Calculated properties

In2Au2Ag (space group P-3m1) was studied in HSE (remark: doubtful: it includes the strain energy of another functional's geometry), where its formation energy equals -0.20 eV per atom.